PBEsol run on diamond cubic Si (Fd-3m, cubic), Al_{Si}, charge -1 finished: Al-Si bond length (4 nearest Si atoms) = 2.41 angstrom, spring constant along the Al–Si axis for each of the 4 nearest Si atoms = 7.5 eV/Å²